First-principles data

TiVO4 [Pmn21, #31], (100) surface, 4.4 Å film | r2SCAN | net magnetic moment: 0.17 μB per atom
PdSeS [P21/c, #14], (001) surface, 11.6 Å film | PBEsol (remark: doubtful) | density of states within about 0.2 eV of the Fermi level: 0.248 states/eV per atom
BaSrHfTiO6 [Pmmm, #47] | SevenNet-0 (machine-learned potential) | shear modulus (Hill average): 95.36 GPa | Young's modulus (Hill average): 239.8 GPa | highest zone-centre vibration of the computed cell: 757.8 cm⁻¹ | Poisson's ratio (Hill average): 0.258 | longitudinal speed of sound in a polycrystal: 6.611 km/s | transverse speed of sound in a polycrystal: 3.778 km/s
Sc3Ga2AlN6 [Cm], neutral Sc vacancy (site 1 of 3), 36-atom cell, from the pure elements | r2SCAN+rVV10 (remark: doubtful: it includes the strain energy of another functional's geometry) | formation energy: 9.62 eV